formula & space group & system & method & remark & result \\
\hline
H/Ru(0001) (1 ML, fcc hollow) & - & surface Ru atom (bonded to 2 H and 9 Ru; level with the adsorbate-free surface's top heavy atom) beside reacted Sn(NMe2)4 (split into C6H18N3Sn (on Ru) and C2H7N (with H from the slab, with no bond to the surface)), coverage 0.99 per nm² & RPBE ΔSCF on r2SCAN+rVV10 geometries & its lab check passed, but had no case like this; other products may be lower & core-level Ru 3d5/2 binding energy (from the Fermi level, calibrated to one measured line) 279.71 eV; core-level Ru 3d5/2 binding-energy shift (relative to the substrate's own line) -0.28 eV \\
β-Si3N4 & P63/m & O on N's site next to P on Si's site, charge +1, spin 1/2, on the N site with 3 Si at a mean 1.73 Å, about Cs symmetry, nucleus: Si with 4 N at 1.71 to 1.79 Å, 2.76 Å from the atom with the most spin, mean of 2 alike & HSE06 & this charge is never the stable one; the isotropic part lacks core polarization & principal ²⁹Si hyperfine value (smallest in size) -3.61 MHz; principal ²⁹Si hyperfine value (middle in size) -3.89 MHz; principal ²⁹Si hyperfine value (largest in size) -7.74 MHz \\
amorphous indium gallium zinc oxide with an atomic ratio of In:Ga:Zn = 2:3:1 & - & O atom (bonded to 3 Ga; 3.66 Å from the defect) at interstitial H (charge -1; as H on metal; nearest metals In at 1.8 Å, Ga at 1.8 Å, Zn at 2.8 Å, Ga at 3.0 Å and In at 3.1 Å) & HSE06 on r2SCAN geometries & such values missed their lab check; a learned potential made the glass; usually not the lowest form at this charge & quadrupole coupling C_Q of ¹⁷O 5.31 MHz \\
gas-phase dissociative ionization e⁻ + WF5(OEt) → WF5 + OEt⁺ (rearranged) + 2 e⁻ & - & - & B2GP-PLYP-D3(BJ)//ωB97X-D3(BJ) & not checked against measurements & thermochemical threshold energy at 0 K 10.39 eV \\
amorphous ternary oxide containing indium and gallium in a mole ratio of 1 to 1 & - & hydroxyl's O at an O vacancy holding two H (charge +2) & r2SCAN ΔSCF & a learned potential made the glass; some sites aren't minima in HSE06 & scatter (1σ) of the core-level O 1s binding-energy shift (over 4 sites) 0.13 eV \\
the (110) twin boundary in B20 CoSi & - & - & r2SCAN & not checked against measurements; r2SCAN probably overstates its magnetism; a lower structure may exist; the cut leaves faces that lie above the crystal's plain ones & work of separation 3.67 J/m² \\
ionization equilibrium [Ru(C$_{6}$H$_{6}$O$_{7}$)(H$_{2}$O)$_{4}$]⁺ ⇌ H⁺ + [Ru(C$_{6}$H$_{5}$O$_{7}$)(H$_{2}$O)$_{3}$] + H$_{2}$O in aqueous media & - & ligand, in any protonation state: citrate & PBE0-D3(BJ)/SMD//B3LYP-D4 with 12 explicit outer waters & the same calculation in ωB97M-V/SMD missed its lab check; the method's mean absolute error on like measurements is 2.2 log units & pKa at 25 °C -2.6 \\
a free-standing (101) film of 6 cation layers cut from tetragonal (P42/nmc) ZrO2 & - & indexed on a 3.6 × 3.6 × 5.2 Å cell, 1×2 cell, bare & r2SCAN+rVV10 & not checked against measurements & spacing between cation layers 1 and 2 (counted from the surface, mean of both faces) 2.915 Å; spacing between cation layers 2 and 3 (counted from the surface, mean of both faces) 2.952 Å; spacing between cation layers 3 and 4 (counted from the surface, mean of both faces) 2.951 Å \\
amorphous ternary oxide containing indium and zinc in a mole ratio of 1 to 3 & - & Zn atom (bonded to 4 O; 3.64 Å from the defect) at an O vacancy holding one H (charge -1; as H on metal; the missing O was bonded to 4 Zn; nearest metals Zn at 1.3 Å, Zn at 1.7 Å, Zn at 1.7 Å, Zn at 2.8 Å and In at 3.3 Å) & r2SCAN & not checked against measurements; a learned potential made the glass; it may ionize in a larger cell; metals trap two of the electrons, and in HSE06 such forms are almost never as stable as charge +1; includes a lasting rearrangement of the glass; without the cell's charged background, about 0.2 eV higher per unit of positive charge; with the core hole its sign may differ & initial-state Zn 1s binding-energy shift (relative to its element's mean in the defect-free film) 0.18 eV; initial-state Zn 1s binding-energy shift (relative to the same atom without the defect) -0.13 eV \\
In–As bond oxidation in In(OH)$_{2}$(H$_{2}$O)-AsH$_{2}$ (InAs cluster model) by aqueous Br$_{2}$ & - & 3 further explicit waters, etchant at 1 mol/L, an alternative to the lowest path found, multistep oxidation & PBE0-D3(BJ)/SMD//B3LYP-D4 & this method missed its lab check; rough, as a constrained structure stands in for a saddle; the metal has fewer neighbors than in many solids, so may react far more easily than its film; the metal may hold too few waters; ωB97M-V's barriers on metals are below measured ones & Gibbs energy barrier at 25 °C (largest rise from the reactants or any minimum reached first) 18.3 kJ/mol \\
C$_{3}$H$_{7}$NO$_{2}$S(aq) ⇌ H⁺(aq) + C$_{3}$H$_{6}$NO$_{2}$S⁻(aq) & - & ligand, in any protonation state: L-cysteinate & r2SCAN-D4/SMD//B3LYP-D4 with 12 explicit outer waters & the method's mean absolute error on like measurements is 2.0 log units & pKa at 25 °C 7.5 \\
solid Mg(C13H25N2)2 (C13H25N2 has SMILES CC(=CC(C)=NC(C)(C)C)[N-]C(C)(C)C) & - & molecular crystal, space group P21/c, 4 formula units per primitive cell & rev-vdW-DF2 & - & density 1.098 g/cm³; lattice constant along the unique axis 17.227 Å \\
amorphous In-Ga-Zn oxide (In:Ga:Zn = 1:1:2) & - & Zn atom (bonded to 4 O at 1.93 to 2.01 Å), defect-free, quenched sample 6 & HSE06 on r2SCAN geometries & such values missed their lab check; a learned potential made the glass & quadrupole coupling C_Q of ⁶⁷Zn 23.4 MHz \\
w-aluminium nitride & - & substitutional Ge on the N site, charge 0, spin 1/2, about C1 symmetry & r2SCAN on HSE06 geometries & - & net spin on all the Al atoms 0.25 electrons; net spin on all the Ge atoms 0.45 electrons; net spin on all the N atoms 0.30 electrons \\
SiO$_{2}$ on InGaZnO$_{4}$ (both amorphous, model 2) & - & O atom (bonded to 1 Si at 1.60 Å and 1 Zn at 1.91 Å with an angle of 124°; 3.2 Å from the defect's centre; 0.1 Å into the amorphous SiO2 from the interface) at an O vacancy with added 2 F (charge 0; 1.5 Å into the amorphous InGaZnO4 from the interface) in a stack & r2SCAN ΔSCF on HSE06 geometries & atoms' shifts narrowly missed their lab check; one small model of the interface; includes a wider rearrangement of the stack; includes this model's interface dipole & core-level O 1s binding-energy shift (relative to the mean line inside the amorphous InGaZnO4 without the defect) -0.11 eV \\
wurtzite GaN alloyed with Zn and Zr at 16.7% and 16.7% of the cation sites, respectively & - & (0001) film at 0% biaxial strain, one quasi-random Ga32Zn8Zr8N48 cell & r2SCAN & the same calculation in r2SCAN+rVV10 missed its lab check & optical permittivity perpendicular to c 6.08; optical permittivity along c 6.24 \\
dangling bond on a Ga atom back-bonded to two As and one O, near the interface between Al$_{2}$O$_{3}$ and GaAs(001) terminated by Ga & - & 0.8 Å into the GaAs from interface 1, the upper cation-terminated (001) face of GaAs against Al2O3, total charge 0, reaction: Ga-H → bare Ga + H in a nearby bond & r2SCAN & one path at one site in one model; the bonds that change differ from those named; a higher saddle may be missing; only H's modes are counted; not checked against measurements & zero-point correction to the forward barrier (with hydrogen) -0.029 eV; zero-point correction to the forward barrier (with deuterium) -0.020 eV; zero-point correction to the reverse barrier (with hydrogen) -0.035 eV; zero-point correction to the reverse barrier (with deuterium) -0.025 eV; zero-point correction to the reaction energy (with hydrogen) 0.006 eV; zero-point correction to the reaction energy (with deuterium) 0.004 eV \\
amorphous ternary oxide containing gallium and zinc in a mole ratio of 1 to 2 & - & O atom (bonded to 4 Zn; 2.85 Å from the defect) at an O vacancy holding one H (charge -1; as H on metal; the missing O was bonded to 2 Ga and 1 Zn; nearest metals Zn at 1.6 Å, Ga at 1.8 Å, Zn at 3.0 Å, Ga at 3.2 Å and Zn at 3.3 Å) & r2SCAN & not checked against measurements; a learned potential made the glass; metals trap two of the electrons, and in HSE06 such forms are almost never as stable as charge +1; without the cell's charged background, about 0.2 eV higher per unit of positive charge; with the core hole its sign may differ & initial-state O 1s binding-energy shift (relative to its element's mean in the defect-free film) 0.35 eV; initial-state O 1s binding-energy shift (relative to the same atom without the defect) 0.31 eV \\
ordered PbZr$_{0.5}$Ti$_{0.5}$O$_{3}$ & R3m, rhombohedral & substitutional Zn on the Ti site & r2SCAN & this charge state isn't settled & distance from the Zn atom to its nearest neighbour, O (charge +2) 1.95 Å; displacement of the Zn atom from the lattice site (charge +2) 0.16 Å; distance from the Zn atom to its nearest neighbour, O (charge -2) 2.04 Å; displacement of the Zn atom from the lattice site (charge -2) 0.02 Å \\
two-atom system of uncharged Ta and Pt in free space & - & lowest electronic state found, relative to the separate atoms & scalar-relativistic LDA & not checked against measurements; lacks spin-orbit coupling, which matters here & interaction energy (1.1 Å apart) 171.9 eV; interaction energy (1.2 Å apart) 103.5 eV; interaction energy (1.3 Å apart) 61.34 eV; interaction energy (1.4 Å apart) 35.02 eV; interaction energy (1.5 Å apart) 18.40 eV; interaction energy (1.6 Å apart) 7.997 eV \\
amorphous HfO2 with 6.7 OH per nm² & - & inhibitor layer of methanesulfonic acid (bound by MeSO3H + OH* → CH3SO3* + H2O), 1.19 nm² cell & ωB97M-V//r2SCAN+rVV10 & r2SCAN+rVV10 missed its lab check on layers' densities and losses; one patch of a glass that a learned potential made & reaction energy per added molecule (from 0 to 0.8 per nm²) -1.43 eV; reaction energy per added molecule (from 0.8 to 1.7 per nm²) -1.31 eV; reaction energy per added molecule (from 1.7 to 2.5 per nm²) -1.27 eV; reaction energy per added molecule (from 2.5 to 3.3 per nm²) -0.94 eV; reaction energy per added molecule (from 3.3 to 4.2 per nm²) -0.64 eV; reaction energy per added molecule (from 4.2 to 5 per nm²) 0.00 eV \\
polar Pca2₁ phase of ZrO$_{2}$ with 3.12 cat.% Mg and compensating vacancies on 1.56% of O sites & - & (111) film at +1% biaxial strain, one quasi-random Zr31MgO63 cell & r2SCAN+rVV10 & not checked against measurements & lattice constant a 5.288 Å; lattice constant b 5.083 Å; lattice constant c 5.106 Å \\
gas-phase reaction [GaCl2(SH)]2 → 2 GaCl2(SH) & - & - & PBE0-D3(BJ) & not checked against measurements & dissociation enthalpy at 298 K 130.3 kJ/mol; reaction entropy at 298 K and 1 bar 202 J/(mol K) \\
tetragonal (P42/nmc) ZrO2 with Y on 6.25% of the cation sites and compensating vacancies on 1.56% of the O sites & - & clamped to the polar phase's (001) plane at +2% biaxial strain, in its own lowest orientation, one quasi-random Zr30Y2O63 cell & r2SCAN+rVV10 & not checked against measurements; the tetragonal cell is distorted, and is tetragonal only on average & mean optical permittivity 4.84 \\
interstitial F in a stack of amorphous HfO$_{2}$ sandwiched between TiN(001) electrodes & - & 1.7 Å from the electrode's outer plane at interface 1, 8.6×10¹³ per cm² & r2SCAN & one site in one model; includes a wider rearrangement of the stack; not checked against measurements & formation energy at the electrode's Fermi level (against F2 molecules) -4.40 eV \\
the gas-phase ion-pair formation e⁻ + RhCp(CO)(SMe2) → RhCp(SMe2)⁻ + CO⁺ + e⁻ & - & - & r2SCAN-D4//ωB97X-D3(BJ) & not checked against measurements & thermochemical threshold energy at 0 K 15.72 eV \\
diamond cubic Si & Fd-3m & interstitial Hf, net spin 3 μB at charge +1 and 2 μB at charge 0 & DD-r2SCAN & the spin is unsure; such values missed their lab check & vertical emission energy if radiative (electron capture at charge +1) 0.25 eV; vertical photoionization energy (electron release from charge 0) 0.36 eV; vertical emission energy if radiative (hole capture at charge 0) 0.79 eV; vertical photoionization energy (hole release from charge +1) 0.90 eV \\
SiCH3 adsorbed on Si-terminated C49-TiSi2(021) (axes a < c < b) & - & - & optB88-vdW//rev-vdW-DF2 & the same calculation in rev-vdW-DF2 missed its lab check & formation energy (against CH4(g), SiH4(g) and H2(g)) -0.35 eV \\
S-doped Σ13 (320)[001] symmetric tilt GB in fcc Cu & - & substituting for Cu, 1.45 solute atoms per nm² & r2SCAN + Landauer transport & this method missed its lab check on pure metals' clean boundaries; may not be converged & specific resistance added to the clean boundary's 0.214 fΩ m²; specific resistance 0.331 fΩ m²; mean electron reflection probability 27.8 %; Landauer conductance per area 0.8405 ×10¹⁵ S/m² \\
gaseous AlS⁺ & - & triplet, cation of: aluminium monosulfide & B2GP-PLYP-D3(BJ)//ωB97X-D3(BJ) & the singlet is spin-contaminated, so the true gap is probably about twice this & electronic energy of the singlet relative to the triplet 0.13 eV \\
process e⁻ + P(SiH$_{3}$)$_{3}$ → P(SiH$_{3}$)$_{2}$⁻ + SiH$_{3}$ (DEA, gas phase) & - & - & r2SCAN-D4//ωB97X-D3(BJ) & not checked against measurements & thermochemical threshold energy at 0 K 0.64 eV \\
conversion of [Cu(H$_{2}$O)$_{6}$]²⁺ to dissolved [Cu(C$_{7}$H$_{3}$NO$_{4}$)(H$_{2}$O)$_{2}$] in water with uptake of one C$_{7}$H$_{3}$NO$_{4}$²⁻ and loss of 4 H$_{2}$O & - & ligand, in any protonation state: dipicolinate & ωB97M-V/C-PCM//B3LYP-D4 with no outer waters & the same calculation in ωB97M-V/SMD missed its lab check & log10 of the binding constant at 25 °C 32.6 \\